zinc-blende technetium mononitride; r2SCAN+rVV10; average volume per atom 11.7 Å3/atom
K8Bi3Ta5O24 (#221); r²SCAN; average volume per atom 13.3 Å3/atom
Ag3AlTe3 (C2221); r2SCAN+rVV10; average volume per atom 27.8 Å3/atom
Rb2Au5In8 (#164); r²SCAN; average volume per atom 28.3 Å3/atom
ThOs4As9P3 (#146); r²SCAN; average volume per atom 17.8 Å3/atom
ZnAl2SiAs4 (#121); r²SCAN; average volume per atom 22.2 Å3/atom
HfGeBr6 (R3); r²SCAN; average volume per atom 33.1 Å3/atom
ScPt3B (#28); r²SCAN; average volume per atom 14.8 Å3/atom
LiVO2 (#36); r2SCAN+U; average volume per atom 9.2 Å3/atom
ZnGe2Se (#160); r²SCAN; average volume per atom 23.0 Å3/atom
Sr2EuMgSi2O8 (#13); r²SCAN; average volume per atom 12.8 Å3/atom
Sc3AlH (#221); r²SCAN; average volume per atom 17.5 Å3/atom